* amorphous SiO₂ with 4.1×10¹⁴ OH/cm², reaction O-H* + Hf(MeCp)2Me(OMe) → O-Hf(MeCp)2(OMe)* + CH4 (Hf(MeCp)2Me(OMe) = methoxo(methyl)bis(methylcyclopentadienyl)hafnium) at a full inhibitor layer of acetic acid (bound by AcOH + OH* → C2H3O2* + H2O; 3.4 per nm²), less one molecule per cell,, 1.45 nm² cell, gas at 10 Pa: transition-state theory on ωB97M-V//r2SCAN+rVV10 (remark: not checked against measurements; one patch of a glass that a learned potential made; the slab has a lower form; with estimated vibrations) Arrhenius activation energy for reaction from the adsorbed state (250 °C) 1.13 eV, log10(k/s⁻¹) from the adsorbed state at 250 °C 2.1, log10 of the back-reaction rate constant in s⁻¹ at 250 °C -8.5, log10 of the fraction of impinging molecules that react at 250 °C -6.7
* amorphous Al₂O₃ with 7.2×10¹⁴ OH/cm², reaction MoOCl4 → MoOCl3* + Cl*, 1.11 nm² cell: HSE06-D3(BJ)//r2SCAN+rVV10 (remark: r2SCAN+rVV10 missed its lab check on barriers; one patch of a glass that a learned potential made; the saddle may be that of another motion; the slab has a lower form) saddle-point energy relative to the isolated reactants -0.38 eV
* hexagonal LiPd (space group P-6m2), averaged over orientations, single crystal with fully diffuse surfaces: PBEsol + a Boltzmann size-effect model (remark: not checked against measurements; its bulk resistivity comes from a calculation that missed its lab check) 295 K resistivity of a 5 nm-thick film 19.5 μΩ cm, 295 K resistivity of a 10 nm-thick film 12.7 μΩ cm, 295 K resistivity of a 20 nm-thick film 8.97 μΩ cm, 295 K resistivity of a 50 nm-thick film 6.47 μΩ cm
* aqueous cleavage of the Si-N bond of Si(NH2)3-N(SiH3)2 (a cluster model of silicon nitride) by water (helped by NH4⁺), 3 further explicit waters, etchant at 1 mol/L, an alternative to the lowest path found, associative path: ωB97M-V/C-PCM//B3LYP-D4 (remark: this method missed its lab check; ωB97M-V's Si-N barriers are far below those from measured etch rates) activation free energy at 25 °C (largest rise from the reactants or any earlier minimum) 97.8 kJ mol⁻¹
* SiHMe3 adsorbed on bare Mo(110), coverage 0.89 per nm², reacted: split into SiC3H9 (on Mo) and H (on Mo), 1 Si-H bond opened: r2SCAN+rVV10 (remark: this method missed its lab check; other products may be lower) reactive adsorption energy from the gas (negative if exothermic) -2.18 eV
* the gas-phase oxidative addition Ir(acac)(CO) + CH3CH2I → Ir(C2H5)(acac)I(CO), acac: acetylacetonate: r2SCAN-D4//ωB97X-D3(BJ) (remark: the same calculation in ωB97M-V missed its lab check on transition metals' reaction enthalpies) heat of reaction ΔH at 298 K -246.9 kJ mol⁻¹
* amorphous InGaZnO₄ network, reaction Zn-O + H2O → Zn-OH + H-O of one molecule with one Zn-O bond, at one 2.05 Å bond picked for a low transition state, with the attacked Zn bonded to 4 O, and the leaving O to 2 Ga and 2 Zn at angles of 99°, 113° and 126° to the bond: PBE0-D3(BJ) on r2SCAN+rVV10 geometries (remark: barely checked against measurements; a learned potential made the glass; other bonds change too; probably about 0.2 eV too low, to judge by coupled cluster on molecules; the search is unsure in glasses with a metal) transition-state energy relative to the gas-phase molecule and pristine glass 0.17 eV, ETS − E(lowest state of the molecule beside the bond) 1.24 eV
* c-[C(O)CH₂CHCHCHCHCH₂CH]* + O* → c-[C(O)CH₂CHCHCHCHCHCH]* + OH* on Cu(111): rev-vdW-DF2 d(C–H) at the transition state for the bond being cleaved 1.31 Å, length of the forming H-O bond in the transition state 1.35 Å, imaginary frequency of the transition state (magnitude, rigid slab) 1220 cm-1, net Bader charge of the adsorbate at the transition state -1.41 e, ZPE(TS) − ZPE(reactant state) -0.15 eV
* tetragonal (P42/nmc) Hf0.5Zr0.5O2 with La on 6.25% of the cation sites, Ga on 6.25% of the cation sites and compensating vacancies on 3.12% of the O sites, stress-free, one quasi-random Hf14Zr14La2Ga2O62 cell: r2SCAN+rVV10 average Bader charge of La 2.16 e, average Bader charge of Hf 2.73 e, average Bader charge of Zr 2.68 e, average Bader charge of Ga 1.99 e, average Bader charge of O -1.36 e
* amorphous hydrogenated silicon carbide (a-SiC:H) containing 42 at.% hydrogen (Si₄₀C₄₄H₆₀ model), reaction Si-H + NH3 → Si-NH2 + H2 of one molecule with one Si-H bond, at one 1.5 Å bond picked for a low product, with the attacked Si bonded to 1 H and 3 C, and the leaving H to 1 Si: PBE0-D3(BJ) on r2SCAN+rVV10 geometries (remark: barely checked against measurements; the glass is a bond-switching model; other bonds change too; probably about 0.2 eV too low, to judge by coupled cluster on molecules) transition-state energy relative to the gas-phase molecule and pristine glass 1.66 eV
* gas-phase reaction Ca(OMe)2 → CaH(OMe) + HCHO: PBE0-D3(BJ) (remark: not checked against measurements) heat of reaction at 298 K (ΔH, negative if exothermic) 256.0 kJ mol⁻¹, reaction entropy at a temperature of 298 K and a pressure of 1 bar 158 J/(mol K)
* gaseous SiMe(NH2)2, name: diamido(methyl)silicon: binary-encounter-Bethe (BEB) theory on Hartree-Fock orbitals with an ωB97M-V threshold (remark: not checked against measurements) total electron-impact ionization cross section Q_ion(8 eV) 0.271 Å², total electron-impact ionization cross section Q_ion(10 eV) 0.660 Å², total electron-impact ionization cross section Q_ion(12 eV) 1.12 Å², total electron-impact ionization cross section Q_ion(15 eV) 2.22 Å², total electron-impact ionization cross section Q_ion(20 eV) 4.61 Å², total electron-impact ionization cross section Q_ion(30 eV) 8.12 Å²
* monoclinic ZrO₂, point defect Si_Zr, net spin 0 μB at charge 0 and 1 μB at charge -1, in a metastable form at charge 0: DFT-r2SCAN (remark: this method missed its lab check) (0/-1) thermodynamic transition level above the valence band edge 3.75 eV, (0/-1) thermodynamic transition level below the conduction band edge 0.40 eV
* monoclinic HfZrO₄ (space group Pc), point defect Ti_Hf, polar orthorhombic phase, Hf and Zr in alternate (001) planes, charge +2, spin 1, about C1 symmetry, nucleus: O with 1 Ti at 1.94 Å, 2 Zr at 2.16 to 2.36 Å and 1 Hf at 2.31 Å, 2.66 Å from the atom with the most spin: PBEsol on HSE06 geometries (remark: a lower, rearranged state exists) isotropic hyperfine parameter a for ¹⁷O -1.29 MHz, ¹⁷O anisotropic HFCC A_aniso (A∥ = A_iso + 2A_aniso) -3.06 MHz, ¹⁷O nuclear quadrupole coupling e²Qq/h 1.08 MHz, Voronoi spin population of the atom 0.039 electrons
* cubic RuAl (space group Pm-3m), [011]-oriented step edge on the aluminum-terminated (100) face, unreconstructed, one layer high, from the vicinal (6 -1 1) surface with terraces 12.6 Å wide, lowest-energy edge termination in PBEsol at midway chemical potentials, whose least coordinated atom is Al with 6 neighbours, stoichiometric: r2SCAN+rVV10 on rescaled PBEsol geometries (remark: such dipoles came out smaller than the few measured ones) electric dipole moment of one repeat length of step (positive for work function change ΔΦ < 0) -0.789 D
* wz-Al₀.₆₇Sc₀.₃₃N with a cation-site Ga concentration of 16.7%, (0001) film at +1% biaxial strain, one quasi-random Al24Sc16Ga8N48 cell: r2SCAN+rVV10 (remark: this method missed its lab check) thickness coupling coefficient kt² 23.5 %
* orthorhombic TiSi₂ (space group Fddd), Ga impurity, rich limits set by the pure elements or spontaneous vacancies, ignoring other compounds: PBEsol on r2SCAN geometries (remark: the same calculation in r2SCAN missed its lab check) equilibrium activation energy Q for diffusion via Si vacancies in the Ti-rich limit, measured from its lowest-energy site 2.52 eV, Si-rich equilibrium activation enthalpy of diffusion via V_Si, with its most stable site as the zero of energy 3.52 eV
* amorphous SiOCN (hydrogen content 11 at.%, cell composition Si₄₀O₄₀N₁₈C₁₀H₁₄), reaction Si-O + H2 → Si-H + H-O of one molecule with one Si-O bond, mean over 3 typical bonds: r2SCAN+rVV10 (remark: barely checked against measurements; the glass is a bond-switching model; probably about 0.2 eV too low, to judge by coupled cluster on molecules; at some sites the attacked bond doesn't fully break) transition-state energy relative to the gas-phase molecule and pristine glass 2.80 eV, ETS − E(lowest state of the molecule beside the bond) 2.80 eV
* gas-phase reaction GeH3(OMe) → GeH2 + MeOH: ωB97M(2)//PBE0-D3(BJ) (remark: not checked against measurements) heat of reaction at 298 K (ΔH, negative if exothermic) 176.2 kJ mol⁻¹
* ruthenium (0001) surface with a quarter monolayer of oxygen adsorbed at hcp sites in a (2×2) pattern, reaction Ru(dmbd)(CO)3 → Ru(dmbd)(CO)2* + CO* (dissociative adsorption; dmbd = 2,3-dimethylbutadiene), 1.01 nm² cell: transition-state theory on RPBE//r2SCAN+rVV10 (remark: r2SCAN+rVV10 missed its lab check on barriers) log10 k (s⁻¹) for barrier crossing from the adsorbed state, 100 °C 5.8, log10 k (s⁻¹) for barrier crossing from the adsorbed state, 200 °C 7.5, log10 k (s⁻¹) for barrier crossing from the adsorbed state, 300 °C 8.6, log10 k (s⁻¹) for barrier crossing from the adsorbed state, 400 °C 9.4
* distorted form of the adsorbate-free c-TaN(100) surface, Si atom (in C6H15NSi; bonded to H and N, and to N and 3 Ta of the surface) of reacted SiH3(NiPr2) (split into C6H16NSi (on N and Ta) and H (on Ta)), coverage 0.65 per nm²: r2SCAN on r2SCAN+rVV10 geometries (remark: the thin slab distorts; the surface is metastable, as it has a lower form; other products may be lower) ground-state Bader charge of Si 2.18 e, Bader charge of Si with the core hole (hole charge included) 1.52 e, Bader electrons gained by the adsorbate upon core-hole creation (overestimates the charge transfer) 1.21
* substitutional Mo on the B site (Mo_B) in freestanding monolayer h-BN: rev-vdW-DF2 (remark: the conduction band edge is a weakly bound state; such values missed their lab check) (+1/0) thermodynamic transition level below the conduction band edge 3.94 eV
* cubic Sc₂Pd (space group Fd-3m), r2SCAN structure: DFT-HSE06 (remark: it has a gap, or nearly one, in some functional, so may be no metal) areal ballistic conductance for transport normal to the (001) plane 0.254 ×10¹⁵ S/m², areal ballistic conductance for transport normal to the (110) plane 0.253 ×10¹⁵ S/m², areal ballistic conductance for transport normal to the (111) plane 0.258 ×10¹⁵ S/m²
* monoclinic HfO2 (space group P21/c), Cd on Hf's site, net spin 0 μB at charge 0 and 1 μB at charge -1: DD-r2SCAN (remark: one charge is never the lowest (negative U)) generalized coordinate change ΔQ, charge states 0/-1 4.54 amu^½ Å, largest atom displacement on changing charge state, 0/-1 0.68 Å